Computed values

orthorhombic Ba3O4Sr (Cmmm), Sr vacancy (V_Sr)
functional: r2SCAN with HSE06 band edges
remark: further charges may be stable
transition level ε(1−/2−) measured from the VBM: 0.92 eV
transition level ε(1−/2−) measured down from the CBM: 2.47 eV

Sr7Hf(BO3)6 (R-3), Sr on Hf's site
functional: r2SCAN with HSE06 band edges
remark: further charges may be stable
N_unpaired (q = -1): 1
N_unpaired (q = -2): 0.00

TaVGaC (P6_3/mmc), substitutionally disordered alloy
functional: r2SCAN meta-GGA
formation energy: -0.56 eV per atom

Chevrel-phase Mo3Se4, neutral Mo vacancy (V_Mo), Mo-rich
functional: r2SCAN meta-GGA
formation energy before relaxation: 2.80 eV
change in net magnetic moment: 0.0 μB

tetragonal C4Sc3(100) (P4/mnc), C (out of ScC3) termination above 2 Sc, ScC2 (out of ScC3) and 2 C
functional: r2SCAN meta-GGA
out-of-plane displacement of outer carbon atoms (positive away from the slab centre): -0.15 Å

Ga3AlO6 (P-1), Si on Al's site
functional: HSE06 hybrid DFT
transition level ε(1+/0) measured from the VBM: 4.59 eV
transition level ε(1+/0) measured down from the CBM: 0.04 eV

GdAl0.75V0.25O3 (Pnma), substitutionally disordered alloy
functional: r2SCAN+U
E_mix: 9.4 meV atom⁻¹
regular-solution coefficient of the mixing energy: 0.251 eV per shared site
total spin moment per atom: 1.30 Bohr magnetons per atom
density ρ: 7.41 g cm⁻³
excess volume relative to Vegard's law: 0.2 %

GeSi, interstitial vanadium diffusion, ordered zinc-blende, q=0, unpaired electrons: 1
functional: RPA+ on r2SCAN's orbitals
remark: If the spin changes on the way, to 5 unpaired electrons, the barrier in r2SCAN could be as low as 0.89 eV; If the spin changes on the way, to 5 unpaired electrons, the barrier in HSE06 could be as low as 0.68 eV; If the spin changes on the way, to 3 unpaired electrons, the barrier in r2SCAN could be as low as 1.07 eV; If the spin changes on the way, to 3 unpaired electrons, the barrier in HSE06 could be as low as 0.86 eV
migration energy barrier for 3D percolation: 1.57 eV

orthorhombic CuSe3ThTl (Cmcm), Nb dopant on a Th site (Nb_Th)
functional: r2SCAN+rVV10 with HSE06 band edges
N_unpaired (q = +1): 0.00
N_unpaired (q = 0): 1
N_unpaired (q = -1): 2
N_unpaired (q = -2): 3

trigonal lithium hexathiohypodiphosphate (Li4P2S6) (P-3m1), O dopant on a S site (O_S), site 6i at 0.11 0.89 0.74
functional: r2SCAN with HSE06 band edges
remark: further charges may be stable
transition level ε(1+/0) measured from the VBM: 0.17 eV
transition level ε(1+/0) measured down from the CBM: 3.55 eV

chalcopyrite silver gallium selenide, Se self-interstitial (Se_i)
functional: r2SCAN with HSE06 band edges
N_unpaired (q = +1): 1
N_unpaired (q = 0): 0.00

orthorhombic La2MgTe5Zn (Cmc2_1), Al dopant on a Zn site (Al_Zn)
functional: HSE06 hybrid DFT
remark: further charges may be stable
transition level ε(1+/0) measured from the VBM: 1.34 eV
transition level ε(1+/0) measured down from the CBM: 0.04 eV

antifluorite potassium telluride(111), K termination above Te
functional: r2SCAN+rVV10
mean tensile surface stress (τ11 + τ22)/2: 0.3 N/m

hexagonal Gd2Tl(11-20) (P6_3/mmc), Gd2Tl termination above Gd2Tl
functional: r2SCAN meta-GGA
out-of-plane displacement of outer thallium atoms (positive away from the slab centre): -0.06 Å

Ba2ZrTiO6 (Fm-3m), Zr on Ba's site
functional: HSE06 hybrid DFT
remark: further charges may be stable
transition level ε(2+/1+) measured from the VBM: 3.72 eV
transition level ε(2+/1+) measured down from the CBM: 0.14 eV

Sc6RhTe2 (P-62m), (10-10) surface, ending in Sc over Te
functional: r2SCAN meta-GGA
E_surf: 0.77 J/m^2

ZrSi2 (Cmcm), dilute S solute
functional: r2SCAN meta-GGA
remark: it replaces Si; with a chemical potential of -0.01 eV for the replaced atom
solution energy E_sol (elemental solute reference): 0.19 eV

rhombohedral As2CaGa2(10-14) (R-3m), Ga termination above CaAs2
functional: r2SCAN meta-GGA
E_surf: 0.52 J/m^2

triclinic P4Pr3Rb3S16 (P-1), Mg dopant on a Pr site (Mg_Pr), site 2i at 0.25 0.47 1.0
functional: r2SCAN+rVV10 with HSE06 band edges
remark: further charges may be stable
zero-phonon line energy E_ZPL for capture of an electron by the defect with charge 0: 2.52 eV
lattice relaxation energy for electron capture by the 0 charge state: 0.72 eV
⟨ħω⟩ (e⁻ capture, initial q = 0): 37 meV
Huang–Rhys factor S (lower bound, electron capture, q = 0): 19.5
classical ΔEb for nonradiative electron capture at charge 0: 1.13 eV
PL peak position for radiative electron capture by the 0 charge state: 1.80 eV

tetragonal Mo3W(110) (P4/mmm), Mo3W termination above Mo3W
functional: r2SCAN meta-GGA
E_vac − EF: 4.63 eV

Zn3BeSe4 (I-42m), Be vacancy
functional: r2SCAN with HSE06 band edges
N_unpaired (q = +3): 1
N_unpaired (q = 0): 0.00
N_unpaired (q = -1): 1
N_unpaired (q = -2): 0.00

LaZnPO (P4/nmm), Al on Zn's site, in the growth that favours it most
functional: r2SCAN with HSE06 band edges
remark: further charges may be stable
formation energy (charge +1, Fermi level at VBM): 0.04 eV
formation energy (charge 0, Fermi level at VBM): 1.47 eV

monoclinic IGZO (InGaZnO4) (P2/m), F interstitial paired with a Sn dopant on an In site (F_i–Sn_In), an ordered alloy
functional: PBE0
remark: Sn_In–F_i(+1) is lower with its parts further apart; the host may rearrange around Sn_In–F_i(+1); Sn_In–F_i(0) is lower with its parts further apart; Sn_In–F_i can rearrange into a lower defect
transition level ε(1+/0) measured from the VBM: 0.86 eV

trigonal Ag2InO4Sc (P-3m1), Sc vacancy (V_Sc)
functional: r2SCAN with HSE06 band edges
remark: further charges may be stable
zero-phonon line energy E_ZPL for capture of an electron by the defect with charge -2: 0.85 eV
lattice relaxation energy for electron capture by the -2 charge state: 0.62 eV
⟨ħω⟩ (e⁻ capture, initial q = -2): 51 meV
Huang–Rhys factor S (lower bound, electron capture, q = -2): 12.2
classical ΔEb for nonradiative electron capture at charge -2: 0.02 eV